DFT results

Compound & Symmetry & Case & Method & Remark & Result \\
\hline
Zn$_{3}$STe$_{2}$ & I4/mmm & - & DFT-LDA & - & cell volume per atom 21 Å^3/atom \\
SnSi$_{3}$CGe$_{3}$ & Cm & ε$_{biax}$ = -2.25% in the (001) plane & GGA-PBE & doubtful: the gap is so narrow that the bands may be inverted & hole effective mass (harmonic mean over directions) 0.181 m_0 \\